Calculated properties

| crystal | symmetry | system | method | remark | result |
|---|---|---|---|---|---|
| monoclinic gallium oxide | - | substitutional N impurity at the O site (N_O), 4i lattice site, nearest-neighbour shell of 3 Ga atoms, mean separation 1.87 Å | HSE06 hybrid DFT | not checked against measurements | zero-phonon energy for hole capture at a centre of charge -1 2.98 eV; relaxation energy E_rel (hole capture, initial charge -1) 1.07 eV; average phonon energy for hole capture in charge state -1 59 meV; lower limit of the Huang-Rhys parameter for hole capture at q = -1 18.1; classical NMP hole-capture barrier (initial charge state -1) 0.85 eV; emission peak energy for radiative hole capture in charge state -1 1.91 eV |
| (Al, Ta) co-doped rutile TiO2 with 1 Al and 1 Ta on Ti sites in 8 formula units | - | most stable candidate in the search, (101) layer of P1 symmetry locked in plane to the MoO2 lattice, rutile prototype axes | r2SCAN+rVV10 | not checked against measurements; for one orientation of the dopants | unit cell parameter a 4.624 Å; unit-cell edge length b 4.848 Å; c 2.928 Å; V/Z 32.78 Å3; largest deviation of α, β or γ from 90° 2.7 deg |
| additional silver atom in the amorphous SiO2 matrix | - | charge +1, Fermi level at the gap centre, ⟨lowest-energy site⟩ averaged over the simulation cells | r2SCAN meta-GGA | not checked against measurements; a learned potential made the glass | solution energy relative to bulk Ag 1.68 eV; formation energy with μ_Ag set to the energy of an isolated Ag atom -1.20 eV |
| SiCl2* decomposition to SiCl* + Cl* on the Si termination of C49-TiSi2(021) in the a < c < b cell setting | - | - | rev-vdW-DF2 | - | Si–Cl distance in the transition state, breaking bond 2.38 Å; magnitude of the imaginary frequency at the transition state in the rigid-slab approximation 35 1/cm; q_Bader(ads) at the TS -0.50 e; change in forward activation energy on including zero-point energy -0.02 eV |
| rhodium aluminide | Pm-3m | anti-phase boundary on the (110) plane, R = 1/2[1-11], after lateral translation from the ideal configuration, normal strain ε = +3%, incl. work against the constant normal stress | PBEsol on r2SCAN geometries | the same calculation in r2SCAN missed its lab check | planar fault energy 485 mJ/m² |
| bare (110) face of tungsten | - | reaction Zr(NMe2)4 → C8H23N4Zr* + H* (by C-H scission; Zr(NMe2)4 = tetrakis(dimethylamido)zirconium) at a full inhibitor layer of aniline (bound by aniline → C6H6N* + ½ H2; 2.0 per nm²), less one molecule per cell,, 1.48 nm² supercell | rev-vdW-DF2//r2SCAN+rVV10 | not checked against measurements; from a constrained structure, not a true saddle | transition-state level, with the zero of energy at the separated reactants -1.98 eV; energy barrier with respect to the adsorbed state 0.23 eV; inhibitor-induced shift in transition-state energy (inhibited minus uninhibited surface, each at its best site) 1.23 eV |
| solid Ga3(C6H14Sb)3(Me)6 (C6H14Sb has SMILES C[CH](C)[Sb-][CH](C)C) | - | molecular solid, space group: P21/c, formula units per primitive cell: 4 | rev-vdW-DF2 | - | calculated density 1.711 g/cm³; cell edge length parallel to the unique axis 10.427 Å |
| H2S adsorbate on a bare germanium (100) substrate, p(2×2) buckled-dimer surface | - | adsorbed as the whole molecule, 0.78 per square nanometre | r2SCAN+rVV10 | - | shortest S-Ge bond length between adsorbate and surface 2.54 Å; largest change in S-H bond length on adsorption 0.017 Å |
| amorphous SiO2 with 4.1 OH/nm² | - | band of the scissor of SiH2 bonded to I and O (one mode per cell) at the reacting site after the step O-H* + SiH2I2 → O-SiH2I* + HI, cell area 1.5 nm² | r2SCAN+rVV10 | such values missed their lab check in r2SCAN+rVV10; one small patch, and a learned potential made the glass; the product may have lower forms | ν̃_harm 962 1/cm |
| molybdenum | Im-3m | isolated [100] nanowire with a diameter of 0.75 nm, made, 9 atoms per unit cell | RPBE on rescaled r2SCAN geometries | functionals differ widely on its moments | electronic density of states at the Fermi energy, N(EF) 1.50 states/(eV atom) |
| reaction Ni(CH2CHCH2)Cp(g) + 2 SiH3Cl(g) → NiSi(s) + 8/5 CpH(g) + SiCl2(g) + 16/5 H2(g) | - | - | ωB97M-V with measured sublimation enthalpies and rev-vdW-DF2's formation energy of the solid | this method missed its lab check | ΔH_rxn(298 K) -0.69 eV |
| the reaction SiF3I* → SiF3* + I* on Si-terminated tetragonal MoSi2(112) | - | - | harmonic transition-state theory on RPBE//rev-vdW-DF2 | - | log10 of the reverse reaction rate per site in s⁻¹ at unit coverages and 300 °C -4.0; log10 of the reaction probability per incident gas molecule at 300 °C -9.6 |